Simulation summary

optB88-vdW//r²SCAN+rVV10 gives Mo(CO)6 adsorbed on a full inhibitor layer of benzotriazole (bound by benzotriazole → C6H4N3* + ½ H2; 5.0 per nm²), less one molecule per cell, on pristine TiN(100) (A = 1.78 nm² per cell) (remark: not checked against measurements) a molecular adsorption energy, E(surface + molecule) − E(surface) − E(molecule) of -0.50 eV. transition-state theory on optB88-vdW//r²SCAN+rVV10 predicts that the reaction O-H* + MoCl5 → O-MoCl4* + HCl on Si0.5Ge0.5(100), with OH on each dimer's Si and H on its Ge, on alternate sides of the row (1.22 nm² cell, gas at 10 Pa) (remark: r2SCAN+rVV10 missed its lab check on sticking probabilities; one random arrangement of the alloy) has an Arrhenius activation energy for reaction from the adsorbed state (250 °C) of 0.57 eV, a log10 of the first-order rate constant for reaction of the adsorbed species, in s⁻¹, at 250 °C of 6.8, a log10 of the reverse rate constant in s⁻¹ at 250 °C of 9.8 and a log10 of the reactive sticking probability at 250 °C of 0.0. optB88-vdW//r²SCAN+rVV10 gives the reaction O-H* + Cu(hfac)2 → O-Cu(hfac)* + Hhfac (Cu(hfac)2 = bis(hexafluoroacetylacetonato)copper) on methyl-functionalized amorphous SiO2 (model of SiOCH) with 2.8 Si-CH3/nm² and 1.4 OH/nm² (A = 2.90 nm² per cell) (remark: r2SCAN+rVV10 missed its lab check on barriers; one patch of a glass that a learned potential made; the slab may have a lower form) an activation barrier from the adsorbed state of 1.25 eV and an E_TS relative to the separated reactants of -0.25 eV. transition-state theory on rev-vdW-DF2//r²SCAN+rVV10 gives the reaction [C3H2N2]H* + HfCl4 → [C3H2N2]HfCl3* + HCl at a full inhibitor layer of imidazole (bound by imidazole → C3H3N2* + ½ H2; 6.1 per nm²) on clean (110) facet of W (at a gas pressure of 10 Pa, in a 1.48 nm² simulation cell) (remark: not checked against measurements; with estimated vibrations) a log10 of the net rate per site in s⁻¹ at 150 °C, for this reaction in the absence of competing ones of -15.9, a log10 of the net rate per site in s⁻¹ at 250 °C, for this reaction in the absence of competing ones of -13.1 and a log10 of the net rate per site in s⁻¹ at 350 °C, for this reaction in the absence of competing ones of -11.2. optB88-vdW//r²SCAN+rVV10 gives the reaction O-H* + HfCpCl3 → O-HfCl3* + CpH (HfCpCl3 = trichloro(cyclopentadienyl)hafnium) at a full inhibitor layer of acetylacetone (enol) (bound by Hacac + OH* → C5H7O2* + H2O; 3.3 per nm²), less one molecule per cell, on amorphous HfO2 with 6.7×10¹⁴ OH/cm² (A = 1.19 nm² per cell) (remark: not checked against measurements; one patch of a glass that a learned potential made) an E_TS relative to the separated reactants of 0.71 eV, an activation barrier from the adsorbed state of 1.39 eV, a transition-state destabilization by the inhibitor (positive if raised), inhibited minus uninhibited surface at their respective best sites of 1.88 eV, a reaction energy from the separated reactants to the adsorbed products of -0.06 eV and a ΔE, separated reactants → separated products of -1.57 eV. optB88-vdW//r²SCAN+rVV10 predicts that the reaction Cu(hfac)2 → Cu(hfac)* + hfac* (Cu(hfac)2 = bis(hexafluoroacetylacetonato)copper) at a full inhibitor layer of (dimethylamino)trimethylsilane (bound by SiMe3(NMe2) → SiC5H14N* + ½ H2; 1.9 per nm²), less one molecule per cell, on clean (0001) facet of Ru (A = 1.57 nm² per cell) (remark: not checked against measurements) has a reaction energy from the separated reactants to the adsorbed products of -4.21 eV. r²SCAN+rVV10 predicts that the reaction HfI4 → HfI3* + I* at a full inhibitor layer of butylphosphonic acid (bound by BuPO3H2 → PC4H10O3* + ½ H2; 5.4 per nm²) on clean (111) facet of Cu (A = 1.48 nm² per cell) (remark: a surface atom is drawn up, over an unknown barrier; an inhibitor lifts off the surface, over an unknown barrier; an unconfirmed saddle; includes a rearrangement of the surface; the inhibitors move aside, over an unknown barrier) has a d(Hf–I) of the reacting pair at the TS of 4.13 Å and a d(I–Cu) of the reacting pair at the TS of 3.56 Å. optB88-vdW//r²SCAN+rVV10 predicts that the reaction MoF6 → MoF4* + F* + F* at a full inhibitor layer of 3-hexyne (bound by hexyne → C6H9* + ½ H2; 3.3 per nm²) on bare Mo(110) (1.54 nm² cell) (remark: not checked against measurements; the inhibitors move aside, over an unknown barrier; the top is only an upper limit; the top may be a constrained point on the way into the layer) has an E_TS relative to the separated reactants of -0.17 eV.